Task: estimate the HSE06 result for a (001)-oriented surface of thenardite-type Cd2SiO4 (t_film = 8.9 Å).
Answer: calculated minimum vertical band gap 2.822 eV

Q: What does HSE06 give for the point defect Ge_As (site 1 of 2) in Ga3In3P4As2 in P1, No. 1 (substituted fraction x = 1/6)?
A: The calculated largest Eg near the Fermi energy is 0.485 eV and the calculated highest occupied to lowest unoccupied eigenvalue gap is 0.000 eV.